Calculated properties

A (0001)-oriented surface of C40 Si₂Ta (P6₂22) (d_slab = 4.4 Å) was studied in GGA-PBE, where its mean distance to the nearest neighbour equals 2.580 Å, its distance between the film's outermost nuclei equals 2.409 Å and its shortest distance between two atoms equals 2.580 Å.
A neutral Si-on-Ti antisite in TiPtSi (Pnma) (24-atom cell, from the pure elements) was studied in MACE-MPA-0 (machine-learned potential), where its defect formation energy equals 3.28 eV.
Within r²SCAN, the neutral V_{C} defect in B1 CHf (32-atom host supercell, Hf-rich regime) is found to have a defect formation energy of -0.63 eV.
Within PBE+D3(BJ), a (010)-oriented surface of Al₂O₃ (Pnnm) (d_slab = 9.7 Å) is found to have an ionization potential of 7.38 eV.
A (101)-oriented surface of Hf₂Si (I4/mcm) (d_slab = 10.0 Å) was studied in revPBE, where its density of states within about 0.2 eV of the Fermi level equals 0.608 states/eV per atom.
Ga₃S₄Sb (I4/mmm) was studied in LDA (remark: doubtful), where its density of states within about 0.2 eV of the Fermi level equals 0.493 states/eV per atom.
An atomically thin sheet of r-BN (3 monolayers) was studied in HSE06 (remark: doubtful), where its ionization potential equals 6.43 eV.
O₇Sc₂SiTi (Cm) was studied in MACE-MPA-0 (machine-learned potential), where its bulk modulus equals 137 GPa.
Within GGA-PBEsol, Al₆GaIn₄N₁₂Y (P1) is found to have a volume of 12.6 Å³ per atom.
Within GGA-PBE, a (100)-oriented surface of GaO₄P (I-4) (d_slab = 9.9 Å) is found to have an electron affinity of 5.15 eV.
Within GGA-PBE, a (11-20)-oriented surface of PbSSeSn (R3m) (d_slab = 8.5 Å) is found to have a mean distance to the nearest neighbour of 2.718 Å, a distance between the film's outermost nuclei of 6.638 Å and a shortest distance between two atoms of 2.639 Å.
HfSe₈SnZr₂ (C2/m) was studied in PBE+D3(BJ), where its mean spacing of the layers equals 6.042 Å.
Within GGA-PBE, the P_{C} defect (site 6 of 6) in C₆Si₅Sn (P3m1) (doped with 5.56% phosphorus) is found to have a lattice constant a of 3.211 Å, a lattice constant c of 15.84 Å, a mean distance from the doped site to its 3 nearest neighbours of 2.224 Å and a change in volume per atom of 3.251 %.
NbC (I4/mmm) (under -0.8% of biaxial strain in the (001) plane) was studied in GGA-PBEsol, where its density of states within about 0.4 eV of the Fermi level equals 0.356 states/eV per atom.
Within r²SCAN, ordered Mg₀.₂₅Cd₀.₇₅O (Amm2) is found to have a volume of 15.9 Å³ per atom.
A (100)-oriented surface of tetragonal HfO₂ (d_slab = 7.1 Å) was studied in HSE06@PBE, where its ionization potential equals 6.98 eV.